DFT results

Within ωB97X-D3(BJ), gas-phase ligand exchange between RhH2Cl and AlH3 to form RhH3 and AlH2Cl is found to have a r(Rh–H) for the bond formed in the first product of 1.51 Å, a MBO of the newly formed Rh–H bond in product 1 of 0.96, a Hirshfeld partial charge on the Rh atom of the first product of 0.23 e, an Al–Cl internuclear separation for the new bond in the second-listed product of 2.10 Å, a Mayer bond order of the second product's new aluminum–chlorine bond of 1.18 and a Hirshfeld atomic charge of Al in the second reaction product of 0.52 e. the gas-phase proton-transfer reaction RhH(CO)4 + PH3 → Rh(PH2)(CO)4 + H2 was studied in ωB97X-D3(BJ), where its Rh–H interatomic distance for the bond that reacts in the first reactant equals 1.58 Å, its Mayer bond order (MBO) of the reactive Rh–H bond in the first reactant equals 0.78, its Hirshfeld stockholder charge of the first reactant's rhodium atom equals 0.16 e, its H–P interatomic distance for the bond undergoing reaction in the second reactant equals 1.42 Å and its MBO of the reacting H–P bond in reactant 2 equals 0.98.